First-principles data

Task: estimate the r²SCAN result for an H on metal at an O vacancy holding one H (charge -1; with two electrons trapped on metals) in amorphous InGaZnO₄ cooled from the melt at 270 K/ps (remark: such values missed their lab check, which had only other elements; a learned potential made the glass; most sites may ionize in a larger cell; some sites aren't minima in HSE06; most sites include a lasting rearrangement of the glass; most sites are probably less stable than at charge +1).
Answer: size of the quadrupole coupling C_Q of ²H (mean over the 4 sites where it's bonded to 1 In and 1 Ga) 0.072 MHz